Simulation summary

Task: estimate the r2SCAN result for C at an interstitial site in titanium diboride (P6/mmm) (most stable site, C next to 2 B, host B displaced off the lattice sites, C taken from diamond) (remark: not checked against measurements).
Answer: energy of solution ΔE_sol (ZPE not included) 6.20 eV

Q: What does r²SCAN on HSE06 geometries give for Zr on Hf's site next to a vacancy of O in HfO2 (Pca21) (charge +1, spin 1/2, on the O site with 3 Hf at a mean 2.10 Å, about C1 symmetry, nucleus: O with 3 Hf at 2.05 to 2.14 Å, 3.2 Å from the atom with the most spin) (remark: the electron may be partly the host's own; in a test radical the isotropic part was over 25% off the all-electron value)?
A: The ¹⁷O hyperfine coupling (Axx + Ayy + Azz)/3 is -14.2 MHz and the ¹⁷O dipolar hyperfine coupling T (A∥ = a_iso + 2T) is -4.17 MHz.

Q: What does r2SCAN give for polar orthorhombic ZrO2 (space group Pca2_1) with 6.25% of the cations replaced by Zn and 6.25% by W (stress-free, one quasi-random Zr28Zn2W2O64 cell, lowest unconstrained path found for polarization reversal in 32 formula units) (remark: not checked against measurements)?
A: The barrier height for polarization switching is 4.4 meV per formula unit.

Task: estimate the HSE06 on r²SCAN geometries result for an In atom (bonded to 7 O; 3.95 Å from the defect) at an O vacancy with one H 2.5 Å away (charge -1; as H on metal; the missing O was bonded to 3 In; the metals nearest to the vacant site are In at 1.9 Å, In at 2.2 Å, In at 2.4 Å, In at 2.5 Å and Ga at 3.6 Å) in a-In–Ga–Zn–O with cation ratio In:Ga:Zn = 5:1:6 (remark: such values missed their lab check, which had only other elements; a learned potential made the glass; it may ionize in a larger cell; metals trap two of the electrons, and in HSE06 such forms are almost never as stable as charge +1; includes a lasting rearrangement of the glass).
Answer: C_Q (e²qQ/h) of ¹¹⁵In -183 MHz

Q: What does rev-vdW-DF2 give for SiBr3CH3 adsorbed on Si-terminated ZrSi2(021) (axes c < a < b) (remark: this method missed its lab check)?
A: The adsorption energy, with more negative values meaning stronger binding is -0.51 eV and the formation energy ΔEf with respect to gaseous CH4, SiH4, HBr and H2 is -2.76 eV.

Q: What does DD-PBE0 on HSE06 geometries give for Sb substituting for La in hexagonal lanthanum sesquioxide (P-3m1) (charge +1, spin 1/2, about C3v symmetry, nucleus: O with 4 La at 2.35 to 2.48 Å, 3.99 Å from the atom with the most spin) (remark: this charge is never the stable one)?
A: The ¹⁷O hyperfine coupling (Axx + Ayy + Azz)/3 is -1.68 MHz, the ¹⁷O dipolar hyperfine coupling T (A∥ = a_iso + 2T) is -1.20 MHz, the ¹⁷O nuclear quadrupole coupling e²Qq/h is -0.58 MHz and the spin density integrated over the atom's Voronoi cell is 0.012 electrons.

Q: What does transition-state theory with Eckart tunneling on ωB97M-V//ωB97X-D3(BJ) give for the gas-phase reaction of the iridium amidinate complex Ir(Me-amd)(CO)2 with atomic oxygen to form Ir(CH3NC(CH3)NCH2)(CO)2 and OH (Me-amd: N,N'-dimethylacetamidinate) (remark: not checked against measurements; in ωB97M-V at 300 °C it's limited by collisions, so only an upper bound; overstated, as the saddle lies below the reactants; the pair may be trapped as a complex)?
A: The log10(k∞/cm³ molecule⁻¹ s⁻¹) at 100 °C is -9.2, the log10(k∞/cm³ molecule⁻¹ s⁻¹) at 200 °C is -9.2, the log10(k∞/cm³ molecule⁻¹ s⁻¹) at 300 °C is -9.3 and the log10(k∞/cm³ molecule⁻¹ s⁻¹) at 400 °C is -9.5.

Q: What does rev-vdW-DF2 + harmonic transition-state theory give for inward hopping of O at the Rh (111) facet (the most weakly bound atom of an adsorbed layer of 14.2 O atoms/nm² (8 per cell), with the others left on the surface, from its most stable site on the surface to that up to 2.15 Å deep) (remark: not checked against measurements; the saddle leads to a state with a displaced host atom)?
A: The log₁₀(k/s⁻¹) at 200 °C is -13.1, the log₁₀(k/s⁻¹) at 300 °C is -8.5 and the log₁₀(k/s⁻¹) at 400 °C is -5.2.

Q: What does r2SCAN give for BAs:Be (F-43m, [Be] = 2.3×10²¹ cm⁻³, 6.25% of the B sublattice) (periodic array of neutral dopants, at the undoped r2SCAN lattice, no spin-orbit coupling) (remark: not checked against measurements)?
A: The no. of itinerant holes per dopant atom is 1.

Q: What does transition-state theory on r²SCAN+rVV10 give for the ligand transfer F* + Si(CH3)4 → CH3* + SiF(CH3)3, which hands CH3 to a top Hf atom (originally bonded to 6 F) on amorphous HfOF2 (1.39 nm² cell) (remark: this method missed its lab check on barriers; a higher saddle may lie on the way; one site of one small amorphous model; the barrier may be largely the molecule's release from another site)?
A: The lg(k/s⁻¹) at 150 °C, reactant already adsorbed is -12.3, the lg(k/s⁻¹) at 250 °C, reactant already adsorbed is -7.7 and the lg(k/s⁻¹) at 350 °C, reactant already adsorbed is -4.6.

Task: estimate the G0W0@ωB97X-D3(BJ)//ωB97X-D3(BJ) result for gaseous WF6(SMe2) (name: (dimethyl sulfide)hexafluorotungsten) (remark: not checked against measurements).
Answer: ionisation energy of occupied level 13, counted from the highest, degenerate levels grouped 16.4 eV, ionisation energy of occupied level 14, counted from the highest, degenerate levels grouped 16.5 eV, ionisation energy of occupied level 15, counted from the highest, degenerate levels grouped 17.3 eV, ionisation energy of occupied level 16, counted from the highest, degenerate levels grouped 17.6 eV, ionisation energy of occupied level 17, counted from the highest, degenerate levels grouped 17.7 eV and ionisation energy of occupied level 18, counted from the highest, degenerate levels grouped 18.1 eV

Task: estimate the harmonic transition-state theory on RPBE//rev-vdW-DF2 result for the surface reaction Si3H8* → SiH3SiH2SiH2* + H* on silicon-terminated NbSi2(10-12) precovered with 7.8 CH3/nm² (1.53 nm² cell) (remark: the surface itself rearranges; may include a further rebuilding of the surface; getting through the layer probably has a higher barrier).
Answer: log10 of the unblocked reaction probability per gas-surface encounter at 300 °C (no blocking by the layer) -14.1

Q: What does PBEsol on HSE06 geometries give for Zn substituting for Ga paired with Ge substituting for Ga in β-gallium sesquioxide (charge +1, spin 1/2, on the Ga site with 4 O at a mean 1.84 Å and the Ga site with 4 O at a mean 1.84 Å, about C1 symmetry, nucleus: Ga with 4 O at 1.81 to 1.91 Å, 1.91 Å from the atom with the most spin)?
A: The CQ(⁶⁹Ga) is 24.1 MHz and the spin density integrated over the atom's Voronoi cell is -0.003 electrons.

Q: What does DD-RSH-CAM give for N at an interstitial site in orthorhombic diantimony trisulfide (remark: a lower state may be missing; a charge may not be stable; this method missed its lab check)?
A: The trap level Et − Ev (4+/3+) is 0.43 eV and the trap depth Ec − Et (4+/3+) is 1.39 eV.

Task: estimate the HSE06 result for interstitial Ti in diamond-cubic Ge (Fd-3m) (at the measured lattice, charge +2, spin 1, about C3v symmetry, nucleus: Ge with 4 Ge at 2.44 to 2.45 Å, 6.18 Å from the atom with the most spin, mean of 3 alike) (remark: the isotropic part lacks core polarization).
Answer: isotropic ⁷³Ge hyperfine constant -1.31 MHz and uniaxial part (A∥ − A_iso)/2 of the Ge-73 hyperfine tensor -0.06 MHz

Q: What does r2SCAN give for a Zn atom (bonded to 4 O at 1.97 to 2.14 Å) in amorphous In-Zn oxide (In:Zn = 1:3) (defect-free, quenched sample 6) (remark: such values missed their lab check; a learned potential made the glass)?
A: The QCC C_Q for Zn-67 is 18.2 MHz and the EFG tensor asymmetry is 0.58.

Task: estimate the r²SCAN+rVV10 result for the etch step (*As)2(*AsH)InF → the surface without it + InF(g) (InF leaving; once the site has reacted with 1 HF) on clean (110) surface of InAs (1.57 nm² cell) (remark: it's only for a move to another site; the saddle may be that of another motion).
Answer: ΔE_ZPE for the activation barrier -0.05 eV

Q: What does r²SCAN molecular dynamics give for one impact of a neutral 75 eV Ar atom on clean (110)-oriented tungsten surface (incident along the normal, aimed at a point 0.1 Å from the highest W atom, on a line that passes 0.10 Å from W at the top and 1.48 Å from W 2.1 Å below the top, slab at 0 K, depths below the host's highest atom, negative above it) (remark: one trajectory, not a mean)?
A: The projectile–nearest-atom separation at 0.7 fs is 4.27 Å, the projectile–nearest-atom separation at 4.1 fs is 3.62 Å, the projectile–nearest-atom separation at 7.5 fs is 2.97 Å, the projectile–nearest-atom separation at 10.9 fs is 2.32 Å, the projectile–nearest-atom separation at 14.4 fs is 1.68 Å and the projectile–nearest-atom separation at 18.5 fs is 1.23 Å.

Task: estimate the HSE06 result for substitutional hydrogen on an oxygen site, H_O, in amorphous indium tin zinc oxide (In:Sn:Zn = 1:1:1) (mean over sites) (remark: a learned potential made the glass; not checked against measurements; leaves out levels buried in the valence band, so may be too shallow; some of its traps are shallow in r2SCAN, and may ionise in a larger cell).
Answer: EKS − E_CBM for the filled defect level, q = -1 -0.62 eV

Q: What does r2SCAN give for Si at an interstitial site in MgZn7Se8 (F-43m) (an ordered alloy) (remark: the spin is unsure; a lower state may be missing)?
A: The number of unpaired electrons in the +2 charge state is 0.0, the number of unpaired electrons in the 0 charge state is 0.0, the number of unpaired electrons in the -1 charge state is 1 and the Si site-projected magnetic moment inside the PAW augmentation sphere, defect charge -1 is 0.17 Bohr magnetons.

Q: What does HSE06 on r²SCAN geometries give for a Zn atom (bonded to 4 O at 1.88 to 2.32 Å) in a-In–Ga–Zn–O with cation ratio In:Ga:Zn = 1:1:2 (defect-free, quenched sample 7) (remark: such values missed their lab check; a learned potential made the glass)?
A: The QCC C_Q for Zn-67 is 34.3 MHz.

Q: What does HSE06 give for Sc substituting for Mo in 2H-molybdenum(IV) selenide (P63/mmc) (remark: less sure for a partly filled d or f shell; a charge may not be stable; not checked against measurements)?
A: The trap level Et − Ev (2-/3-) is 1.41 eV and the trap depth Ec − Et (2-/3-) is 0.00 eV.

Q: What does ωB97X-D3(BJ) give for gaseous MoCl(NCMe)⁻ (quintet, rearranged, anion of: (acetonitrile)chloromolybdenum)?
A: The Mo–Cl interatomic distance is 2.452 Å and the Mo–N interatomic distance is 2.069 Å.

Q: What does HISS give for Ni at an interstitial site paired with a substitutional N dopant in diamond cubic elemental silicon (net spin 1 μB at charge 0 and 0 μB at charge -1) (remark: this method missed its lab check)?
A: The trap level Et − Ev (0/1-) is 0.66 eV and the trap depth Ec − Et (0/1-) is 0.76 eV.